phonons at Γ and the response to a field (r2SCAN+rVV10) gives monoclinic MgSn$_{4}$Te$_{5}$ in No. 12 (temperature: 600, bands: hse06, carriers: holes, doping: 19) a static dielectric constant ε$_{s}$ (AMSET input) of 347.2 and an effective polar phonon frequency in energy units of 16 meV.